Simulation summary

formula & space group & system & method & result \\
\hline
GaPO4 & C2221 & (110) surface, 5.0 Å film & DFT-PBEsol & average nearest-neighbor distance ⟨d_NN⟩ 1.596 Å; z_max − z_min of the slab's atomic positions 2.458 Å; shortest interatomic distance d_min 1.543 Å \\
AlP & R-3m & (0001) surface, 6.6 Å film & DFT-PBE & average nearest-neighbor distance ⟨d_NN⟩ 2.256 Å; z_max − z_min of the slab's atomic positions 5.409 Å; shortest interatomic distance d_min 2.256 Å \\
L12 Pd3Au(1 1 1) surface & - & 4.5 Å thin film & DFT-PBEsol & average nearest-neighbor distance ⟨d_NN⟩ 2.751 Å; z_max − z_min of the slab's atomic positions 2.405 Å; shortest interatomic distance d_min 2.742 Å \\
Ti5MoN6(1 0 0) surface & C2/m & 8.9 Å thin film & DFT (r2SCAN) & average nearest-neighbor distance ⟨d_NN⟩ 2.045 Å; z_max − z_min of the slab's atomic positions 7.527 Å; shortest interatomic distance d_min 1.984 Å \\
Ga3NAs2(1 0 0) surface & I-4m2 & 3.8 Å thin film & DFT-PBE & average nearest-neighbor distance ⟨d_NN⟩ 2.169 Å; z_max − z_min of the slab's atomic positions 3.784 Å; shortest interatomic distance d_min 1.863 Å \\
CaHfIrZn(1 1 0) surface & F-43m & 7.0 Å thin film & DFT-PBEsol & average nearest-neighbor distance ⟨d_NN⟩ 2.728 Å; z_max − z_min of the slab's atomic positions 6.816 Å; shortest interatomic distance d_min 2.572 Å \\
Cs2TeCl6(1 1 1) surface & Fm-3m & 11.6 Å thin film & DFT (LDA) & average nearest-neighbor distance ⟨d_NN⟩ 2.752 Å; z_max − z_min of the slab's atomic positions 8.719 Å \\
InGaSb2(11-20) surface & P3m1 & 4.4 Å thin film & DFT-PBEsol & average nearest-neighbor distance ⟨d_NN⟩ 2.647 Å; z_max − z_min of the slab's atomic positions 3.022 Å; shortest interatomic distance d_min 2.604 Å \\
LiRh(11-20) surface & P-6m2 & 6.6 Å thin film & DFT-PBEsol & average nearest-neighbor distance ⟨d_NN⟩ 2.571 Å; z_max − z_min of the slab's atomic positions 5.897 Å; shortest interatomic distance d_min 2.514 Å \\
body-centered cubic Nb(1 1 1) surface & - & 4.8 Å thin film & DFT-PBEsol & average nearest-neighbor distance ⟨d_NN⟩ 2.561 Å; z_max − z_min of the slab's atomic positions 3.301 Å; shortest interatomic distance d_min 2.501 Å \\
Lu2Sc3N5 & Immm & (010) surface, 4.6 Å film & DFT-PBE & average nearest-neighbor distance ⟨d_NN⟩ 2.156 Å; z_max − z_min of the slab's atomic positions 2.498 Å; shortest interatomic distance d_min 2.123 Å \\
sphalerite-type CdTe(1 1 0) surface & - & 11.4 Å thin film & DFT-PBEsol & average nearest-neighbor distance ⟨d_NN⟩ 2.780 Å; z_max − z_min of the slab's atomic positions 9.619 Å; shortest interatomic distance d_min 2.760 Å \\
K2PtSi2(11-20) surface & P-3m1 & 5.7 Å thin film & DFT (r2SCAN) & average nearest-neighbor distance ⟨d_NN⟩ 2.606 Å; z_max − z_min of the slab's atomic positions 2.987 Å; shortest interatomic distance d_min 2.135 Å \\
tetragonal BaO2 & I4/mmm & (110) surface, 16.0 Å film & DFT (r2SCAN) & average nearest-neighbor distance ⟨d_NN⟩ 1.889 Å; z_max − z_min of the slab's atomic positions 13.36 Å; shortest interatomic distance d_min 1.492 Å \\
InGaSSe & R3m & 2D form, 2L & PBE+D3(BJ) & average nearest-neighbor distance ⟨d_NN⟩ 2.508 Å; separation of the outermost nuclei along the surface normal 13.04 Å; mean spacing of neighbouring layers 8.021 Å \\
GeSiO4 & P21 & (001) surface, 7.0 Å film & DFT-PBEsol & average nearest-neighbor distance ⟨d_NN⟩ 1.627 Å; z_max − z_min of the slab's atomic positions 6.564 Å; shortest interatomic distance d_min 1.621 Å \\
Pt2Mo-type MoNi2(1 1 0) surface & - & 4.2 Å thin film & DFT-PBEsol & average nearest-neighbor distance ⟨d_NN⟩ 2.445 Å; z_max − z_min of the slab's atomic positions 2.002 Å; shortest interatomic distance d_min 2.419 Å \\
AgAl3(0 1 0) surface & P2/c & 11.5 Å thin film & DFT-PBE & average nearest-neighbor distance ⟨d_NN⟩ 2.796 Å; z_max − z_min of the slab's atomic positions 9.931 Å; shortest interatomic distance d_min 2.769 Å \\
KF(0 0 1) surface & Fm-3m & 10.8 Å thin film & DFT-PBE & average nearest-neighbor distance ⟨d_NN⟩ 2.688 Å; z_max − z_min of the slab's atomic positions 8.131 Å; shortest interatomic distance d_min 2.684 Å \\
CoAuSi2(0 1 0) surface & Pmn21 & 11.0 Å thin film & DFT-PBE & average nearest-neighbor distance ⟨d_NN⟩ 2.341 Å; z_max − z_min of the slab's atomic positions 9.518 Å; shortest interatomic distance d_min 2.230 Å \\
L12 HfRh3(1 1 1) surface & - & 4.5 Å thin film & DFT (r2SCAN) & average nearest-neighbor distance ⟨d_NN⟩ 2.635 Å; z_max − z_min of the slab's atomic positions 2.126 Å; shortest interatomic distance d_min 2.635 Å \\
IrCoSi4(11-20) surface & R-3m & 7.7 Å thin film & DFT-PBEsol & average nearest-neighbor distance ⟨d_NN⟩ 2.299 Å; z_max − z_min of the slab's atomic positions 5.868 Å; shortest interatomic distance d_min 2.232 Å \\
SbNbTe4 & Pmn21 & 2D form, thickness 1 layer & PBE+D3(BJ) & average nearest-neighbor distance ⟨d_NN⟩ 2.875 Å; separation of the outermost nuclei along the surface normal 4.774 Å; lattice constant a 3.679 Å; cell length b 6.160 Å \\
PtPdSi2(0 1 0) surface & Pmc21 & 18.2 Å thin film & DFT-PBE & average nearest-neighbor distance ⟨d_NN⟩ 2.432 Å; z_max − z_min of the slab's atomic positions 17.04 Å; shortest interatomic distance d_min 2.394 Å \\